Computed values

* m-Hf0.5Zr0.5O2 (001) slab in vacuum (P21/c, 6 cation layers), Hf and Zr in alternate planes, with 2 HF taken up on each face per 27 Å² cell: r2SCAN+rVV10 (remark: not checked against measurements) surface stress along the cell's 5.11 Å edge (positive if tensile) -0.93 N/m, surface stress perpendicular to the cell's 5.11 Å edge (positive if tensile) -0.98 N/m, magnitude of the shear surface stress along the cell's 5.11 Å edge 1.22 N/m
* clean α-Al2O3(0001), I atom (bonded to Ti) of intact adsorbed TiI4, coverage 0.73 per nm²: r2SCAN ΔSCF on r2SCAN+rVV10 geometries (remark: its lab check passed, but had no case like this; partly dissociated, with a bond stretched by over 18%; at best metastable, as a reacted form is lower; less sure, as electrons probably drifted into a level that the hole pulls down) core-level I 3d5/2 binding energy (from the vacuum level of the adsorbate-free surface, calibrated to one measured line) 624.02 eV
* amorphous indium-zinc oxide (2:1 In:Zn), O atom (bonded to 2 In and 1 Zn; to 2 In and 2 Zn without the defect; 2.95 Å from the defect) at an O vacancy holding two H (charge +2; as one H on metal and a hydroxyl; the missing O was bonded to 3 In and 1 Zn; nearest metals In at 2.1 Å, In at 2.1 Å, In at 2.6 Å, Zn at 2.9 Å and In at 3.2 Å): HSE06 on r2SCAN geometries (remark: such values missed their lab check; a learned potential made the glass) quadrupole coupling C_Q of ¹⁷O 5.92 MHz
* InAl3P4 (space group P-43m), Nb on In's site, an ordered alloy: hybrid DFT (HSE06) emission width at 300 K (electron capture at charge +1) 0.25 eV
* perovskite (SrHfO3)_8 containing 1 substitutional Ce at Hf positions, stress-free, space group P-1: r2SCAN+rVV10 (remark: not checked against measurements) mean bond length of Sr 2.672 Å, shortest bond of Sr 2.462 Å, effective coordination number of Sr 7.8, largest displacement of Sr from its ideal site 0.20 Å, mean bond length of Hf 2.084 Å, shortest bond of Hf 2.047 Å
* BH2_ads on platinum (111): RPBE//rev-vdW-DF2 (remark: the same calculation in rev-vdW-DF2 missed its lab check; some starts fell apart, so it may be short-lived) formation energy (against BH3(g) and H2(g)) -1.51 eV
* atomic I adsorbed on Si-terminated C54-TiSi2(111) precovered with 3.9 (Cp) per nm², 1.82 nm² cell: r2SCAN+rVV10//rev-vdW-DF2 (remark: the same calculation in rev-vdW-DF2 missed its lab check on clean surfaces; the surface itself rearranges; the layer has a lower arrangement that the search missed) adsorption energy (negative if bound) -2.01 eV
* W(NtBu)2(NMe2)2 adsorbed on Si(100)-(2×1), with one F on each dimer atom, coverage 0.42 per nm², intact: r2SCAN+rVV10 (remark: at best metastable, as a reacted form is lower in r2SCAN+rVV10) shortest bond from adsorbate W to surface F 2.45 Å, shortest bond from adsorbate N to surface Si 1.90 Å, largest change in W-N bond length on adsorption 0.265 Å, largest change in C-N bond length on adsorption 0.047 Å, largest change in C-H bond length on adsorption -0.010 Å
* Al substituting for Mo at the coincidence interface of tetragonal MoSi2(110) with bcc Ta(110), most stable site, one solute atom per 1.06 nm², matched at 3:7 surface cells, rotated by 24.7°, Ta strained by 1.4% and -3.1%: DFT (r2SCAN) (remark: an idealized interface, with no sites tried inside the Ta) shortest Al-Si distance from the solute 2.61 Å, shortest Al-Ta distance from the solute 2.77 Å, shortest Al-Mo distance from the solute 2.97 Å, Bader charge of the Al solute 1.52 e, Voronoi volume of the Al solute 14.6 Å³
* HfO2/SiO2 (IL)/Si(001), O vacancy (charge +2; 1.1 Å into the amorphous HfO2 from the SiO2/HfO2 interface nearest the channel's upper face; nearest its centre are O at 2.0 Å, O at 2.2 Å and Hf at 2.3 Å) in a stack: PBEsol on HSE06 geometries (remark: atoms' shifts narrowly missed their lab check; one small model of the interface; includes a wider rearrangement of the stack) initial-state O 1s binding-energy shift caused by the defect (one atom 3.4 Å from the defect's centre) 0.20 eV, initial-state O 1s binding-energy shift caused by the defect (one atom 3.5 Å from the defect's centre) 0.21 eV, initial-state Si 2p binding-energy shift caused by the defect (one atom 3.6 Å from the defect's centre) 0.16 eV, initial-state O 1s binding-energy shift caused by the defect (one atom 3.6 Å from the defect's centre) 0.15 eV
* amorphous indium gallium zinc oxide with an atomic ratio of In:Ga:Zn = 3:1:1, O atom (bonded to 4 In; 3.45 Å from the defect) at an O vacancy (charge 0; the missing O was bonded to 2 In and 2 Zn; nearest metals Zn at 1.4 Å, Zn at 1.5 Å, In at 2.4 Å, In at 2.6 Å and Zn at 3.6 Å): LAK on r2SCAN geometries (remark: such values missed their lab check; a learned potential made the glass) quadrupole coupling C_Q of ¹⁷O 3.50 MHz
* solid C6H18Cl2NSbSi2 (SMILES C[Si](C)(C)[N]([Sb]([Cl])[Cl])[Si](C)(C)C), molecular crystal, space group P32, 9 formula units per primitive cell: PBE0-D4//rev-vdW-DF2 (remark: the same calculation in rev-vdW-DF2 missed its lab check on differences between like compounds) static sublimation energy (no vibrations) 97.6 kJ/mol, sublimation enthalpy at 298 K (estimated as the static energy minus 2RT) 92.7 kJ/mol, D4 dispersion part of the static sublimation energy 103.6 kJ/mol
* β-Si3N4, Re_Si center, charge +2, spin 1/2, about Cs symmetry, nucleus: Si with 4 N at 1.71 to 1.77 Å, 3.05 Å from the atom with the most spin: r2SCAN on HSE06 geometries (remark: the isotropic part lacks core polarization) isotropic ²⁹Si hyperfine coupling a -38.9 MHz, axial ²⁹Si hyperfine coupling b (A∥ = a + 2b) -2.89 MHz
* bromellite (BeO), H_i center, net spin 0 μB at charge +1 and 1 μB at charge 0, in a metastable form at charge +1: hybrid DFT (HSE06) (remark: one charge is never the lowest (negative U); one vibration describes it poorly; from an extrapolated curve; such barriers missed their lab check, and real ones can be far lower) classical capture barrier from the configuration-coordinate curves (electron capture at charge +1) 0.02 eV, Marcus capture barrier (electron capture at charge +1) 0.00 eV
* clean Si(001)-2×1 with +1.5% in-plane biaxial strain, neutral Te atom on Si's site, 2.44 nm² cell: HSE06-D3(BJ)//r2SCAN+rVV10 (remark: r2SCAN+rVV10 missed its lab check; its electronic state is in doubt; may include the trapping of the dopant's carrier) segregation energy from the ninth atomic layer to the second atomic layer (negative if favourable) -1.40 eV, segregation energy from the ninth atomic layer to the third atomic layer (between the dimer rows) (negative if favourable) -0.81 eV, segregation energy from the ninth atomic layer to the third atomic layer (under a dimer row) (negative if favourable) -0.77 eV, segregation energy from the ninth atomic layer to the fourth atomic layer (between the dimer rows) (negative if favourable) -0.74 eV, segregation energy from the ninth atomic layer to the sixth atomic layer (negative if favourable) -0.44 eV
* aqueous [In(C5H8NO2)(H2O)4]²⁺, octahedral, singlet, ligand bound by 1 amine N and 1 carboxyl O; ligand, in any protonation state: L-prolinate: ωB97M-V/SMD//B3LYP-D4 with 12 explicit outer waters total intrinsic atomic orbital charge on the outer waters 0.56 e
* a shorted capacitor of tetragonal (P4mm) PbZr0.5Ti0.5O3 (001) between Ni(001) electrodes, 17 cation planes thick, ending in (Zr,Ti)O2, ordered alloy, fcc Ni strained to fit the film, abrupt single-domain model, planes counted from the interface that the polarization points away from: r2SCAN+rVV10 (remark: not checked against measurements) mean cation Bader charge in cation plane 1 2.37 e, mean cation Bader charge in cation plane 2 1.41 e, mean cation Bader charge in cation plane 3 2.46 e, mean cation Bader charge in cation plane 4 1.41 e, mean cation Bader charge in cation plane 5 2.47 e, mean cation Bader charge in cation plane 6 1.40 e
* α-cristobalite SiO2(101) with 4.9 single silanols per nm², C atom (in a molecule with no bond to the surface; bonded to 3 H and C; C-C 1.51 Å; one of 3 alike) of intact adsorbed Zr(NEtMe)4, coverage 0.61 per nm²: r2SCAN on r2SCAN+rVV10 geometries (remark: at best metastable, as a reacted form is lower) Bader charge of C (ground state) 0.02 e, Bader charge of C (with the core hole, counting its charge) -1.09 e, adsorbate's gain of Bader electrons with the core hole (which overstates the charge transfer) 0.06, range of the initial-state C 1s shifts over the like atoms (highest less lowest) 0.22 eV
* amorphous Ga-Zn oxide (Ga:Zn = 2:1), H atom (of a hydroxyl; nearest O at 0.973 and 2.16 Å; its O has Ga at 1.84 Å (which has 4 O), Zn at 2.00 Å (4 O)) at interstitial H (charge +1; as a hydroxyl; nearest metals Ga at 2.5 Å, Zn at 2.6 Å, Ga at 3.2 Å, Zn at 3.3 Å and Ga at 3.3 Å): HSE06 on r2SCAN geometries (remark: such values missed their lab check, which had only other elements; a learned potential made the glass; includes a lasting rearrangement of the glass) quadrupole coupling C_Q of ²H 0.273 MHz, field-gradient asymmetry η 0.07
* reaction Co(EtCp)2* + H* → Co(EtCp)* + EtCpH* on Co/Si-terminated CoSi2(110), EtCpH: 1-ethylcyclopentadiene: harmonic transition-state theory on r2SCAN+rVV10//rev-vdW-DF2 (remark: the same calculation in rev-vdW-DF2 missed its lab check on barriers; DFT didn't follow the whole path) log10 of the forward rate constant in s⁻¹ (200 °C, per site at unit coverages) -2.3, log10 of the forward rate constant in s⁻¹ (300 °C, per site at unit coverages) 0.3, log10 of the forward rate constant in s⁻¹ (400 °C, per site at unit coverages) 2.2, log10 of the backward rate constant in s⁻¹ (300 °C, per site at unit coverages) -15.5
* VSi2 (space group P6222, no. 180), freestanding 2.32-nm-thick (0001)-oriented thin film, 11 atomic layers, 300 K, current along [11-20]: RPBE on rescaled r2SCAN geometries (remark: not checked against measurements) ballistic conductance per width 9.63 G₀/nm, ballistic conductance per cross-sectional area 0.318 ×10¹⁵ S/m², ratio to the bulk's ballistic conductance per area 0.764, ratio to the bulk's conductivity (at the same constant relaxation time) 0.669, share of the ballistic conductance in the majority spin channel 47 %
* a-HfO2 on a-SiO2, O atom (bonded to 3 Hf at 2.06 to 2.22 Å; 2.2 Å from the defect's centre; 2.2 Å into the amorphous HfO2 from the interface) at an O vacancy with added H (charge +1; 1.2 Å into the amorphous HfO2 from the interface) in a stack: HSE06 ΔSCF (remark: atoms' shifts narrowly missed their lab check; one small model of the interface) core-level O 1s binding-energy shift (relative to the mean line inside the amorphous HfO2 without the defect) 0.49 eV
* Ru (space group P63/mmc, no. 194), brittle cleavage on a (0001) plane containing an interstitial hydrogen layer, 5.26 H per nm² or 1 per 3 primitive cells of the plane, neutral cell, cut between atomic planes 2.13 Å apart, with H in the crystal before cleaving: DFT (r2SCAN) Bader charge of H -0.22 e, shortest H-Ru distance 1.928 Å, expansion normal to the sheet 0.08 Å
* hydroxylated wurtzite ZnO(10-10), with 3.0 terminal OH, 3.0 bridging OH and 3.0 H2O per nm², reaction O-H* + SiH2Cl2 → O-SiH2Cl* + HCl (first ligand exchange), 1.34 nm² cell: transition-state theory on HSE06-D3(BJ)//r2SCAN+rVV10 (remark: r2SCAN+rVV10 missed its lab check on barriers; a higher saddle may lie on the way) log10 of the rate constant of crossing the barrier in s⁻¹ (from the adsorbed state, 400 °C) 6.7
* gas-phase dissociation MgPh2 → MgPh + Ph: PBE0-D3(BJ)//ωB97X-D3(BJ) (remark: not checked against measurements) bond dissociation energy at 0 K 2.87 eV
* clean tetragonal W2N(001) with the β-Mo2N structure, ordered monolayer of the carboxylic acid C19H38O2 (R-COOH → RCOO* + ½ H2, R = octadecyl), 5.46 molecules per nm², 1 per cell: BEEF-vdW on rev-vdW-DF2 geometries (remark: not checked against measurements) work function of the uncoated surface 4.18 eV
* ScAl3 (space group Pm-3m, no. 221), L12 structure, under a constant hydrostatic pressure of 4 GPa, in tension along [111], other stresses relaxed, stress and strain counted from the hydrostatic state: DFT (r2SCAN) (remark: past the first instability in r2SCAN) transverse strain (along [1-10], at 32.5% tensile strain) -2.1 %
* cubic BAs, C_As–H_i pair, charge -1, C3v symmetry: HSE06 at r2SCAN's lattice (remark: further local modes may be missing) bond length H-B (at the defect, 64-site cell, one k-point) 1.210 Å, mean distance from C to 3 B neighbours (for the defect's C, 64-site cell, one k-point) 1.641 Å
* aqueous [Zr(C5H8NO2)(OH)3(H2O)] complex, distorted octahedral, singlet, ligand bound by 1 amine N and 1 carboxyl O; ligand, in any protonation state: L-prolinate: ωB97M-V/SMD//B3LYP-D4 with no outer waters Wiberg bond order from Zr to the ligand's carboxyl O 0.48, Wiberg bond order from Zr to the ligand's amine N 0.31, lowest Wiberg bond order from Zr to hydroxide 0.85, highest Wiberg bond order from Zr to hydroxide 0.88, Wiberg bond order from Zr to water 0.25
* ZrO2(-111) (monoclinic, clean surface), ordered monolayer of the amine C10H6F17N (R-NH2 → RNH2*, R = 1H,1H,2H,2H-perfluorodecyl): r2SCAN+rVV10 on rev-vdW-DF2 geometries (remark: not checked against measurements; a small difference, which magnifies errors) reaction energy per added molecule (on going from 2.25 to 3.38 per nm², negative if favourable) -1.5 eV
* reaction in which HF2⁻ cleaves the Sn–N bond of SnF3-NHSn(OH)3, a model fragment of an oxidised tin nitride surface, in an aqueous medium, 3 further explicit waters, etchant at 1 mol/L, a path on which the metal first binds the new group: ωB97M-V/SMD//B3LYP-D4 (remark: this method missed its lab check; includes the metal's uptake of water; the metal may hold too few waters; forms with a further bridge, which can be much lower, were left out) Gibbs energy of the reactant complex relative to the separated reactants (25 °C) -160.1 kJ/mol, Gibbs energy of the first transition state relative to the separated reactants (Sn-F forms and H transfer, 25 °C) -128.5 kJ/mol, Gibbs energy of the first intermediate relative to the separated reactants (with the bond whole and a new group other than water on the metal, 25 °C) -206.4 kJ/mol, Gibbs energy of the second transition state relative to the separated reactants (Sn-F forms, Sn-O breaks and H transfer, 25 °C) -144.6 kJ/mol, Gibbs energy of the second intermediate relative to the separated reactants (with the bond whole and a new group other than water on the metal, 25 °C) -232.2 kJ/mol, Gibbs energy of the third transition state relative to the separated reactants (Sn-O forms, Sn-N breaks and H transfer, 25 °C) -123.1 kJ/mol
* Cl GB diffusion in bcc W (along the Σ3(112)[1-10] STGB): DFT (r2SCAN) (remark: this method missed its lab check) migration barrier of the pair of substitutional Cl and a vacancy on W sites (along [11-1]) 2.79 eV